* monoclinic hafnium dioxide (space group No. 14), Hg(Hf) defect, charge -2, atom: Hf with 7 O at 1.95 to 2.32 Å, 3.9 Å from the defect: r²SCAN Bader charge of Hf (ground state) 2.62 e, change in the Bader charge of Hf (from the perfect crystal) -0.03 e